First-principles data

- C2H6AlCl3Se in Pbcm: r²SCAN+rVV10 hole mass (along b) 1.1 m_e, hole mass (along c) 7.9 m_e, hole mass (along a) 8.7 m_e
- beta-Cs2I4O11: r2SCAN meta-GGA hole mass (at 12° from c) 1.2 m_e, hole mass (at 12° from the normal to the bc plane) 3.9 m_e, hole mass (along b) 6.8 m_e